DFT results

* amorphous SiO2 between Mo(110) electrodes with 1.8 more O per nm², Ti on Si's site (2.5 Å into the amorphous SiO2 from the electrode's outer plane; nearest its centre are Ti at 0.0 Å, O at 1.9 Å and O at 1.9 Å) in a stack: PBEsol on r2SCAN geometries (remark: atoms' shifts narrowly missed their lab check; one small model of the interface; the stack has a lower, rebuilt form; includes a wider rearrangement of the stack) defect-induced O 1s XPS binding energy shift in the initial-state approximation for the one atom of the lower-valued of 2 types located 4.0 Å from the center of the defect -0.24 eV, defect-induced O 1s core-level binding energy shift (initial-state approximation, mean of 2 atoms at 4.0 Å from the defect centre, higher-valued of 2 groups there) -0.06 eV, change in initial-state O 1s binding energy caused by the defect at one atom 4.1 Å from its centre 0.14 eV